Calculated properties

formula, space group, method, result
Y4SbAs2, Cmcm, r2SCAN+rVV10, electric field gradient V_zz at Sb 11.7 ×10²¹ V/m²; electric field gradient V_zz at As -2.07 ×10²¹ V/m²; EFG asymmetry parameter η at the As site 0.37
orthorhombic F5HHg2, No. 63, r²SCAN, electric field gradient V_zz at Hg 14.0 ×10²¹ V/m²; EFG asymmetry parameter η at the Hg site 0.12; unsigned quadrupole coupling constant (QCC) of Hg 131 MHz; highest NQR transition frequency for Hg 65.6 MHz
tetragonal IrPdSi2Sr, No. 119, r²SCAN, electric field gradient V_zz at Ir -11.7 ×10²¹ V/m²; EFG asymmetry parameter η at the Ir site 0.00
hexagonal IrLa6Sb2, No. 189, r2SCAN+rVV10, electric field gradient V_zz at Ir 23.0 ×10²¹ V/m²; EFG asymmetry parameter η at the Ir site 0.33; unsigned quadrupole coupling constant (QCC) of Ir 454 MHz; highest NQR transition frequency for Ir 231 MHz; electric field gradient V_zz at Sb 1.45 ×10²¹ V/m²; EFG asymmetry parameter η at the Sb site 0.56
Ca2MgIr3, P63/mmc, r²SCAN, electric field gradient V_zz at Ir -24.6 ×10²¹ V/m²; EFG asymmetry parameter η at the Ir site 0.54; unsigned quadrupole coupling constant (QCC) of Ir 486 MHz; highest NQR transition frequency for Ir 254 MHz
hexagonal CuPt, No. 187, r²SCAN, electric field gradient V_zz at Pt 0.78 ×10²¹ V/m²; EFG asymmetry parameter η at the Pt site 0.00
CaAuSb, P63mc, r²SCAN, electric field gradient V_zz at Au 30.9 ×10²¹ V/m²; EFG asymmetry parameter η at the Au site 0.00
monoclinic AuFH2Rb4, No. 10, r2SCAN+rVV10, electric field gradient V_zz at Au 4.35 ×10²¹ V/m²; EFG asymmetry parameter η at the Au site 0.31; unsigned quadrupole coupling constant (QCC) of Au 57.6 MHz; highest NQR transition frequency for Au 29.2 MHz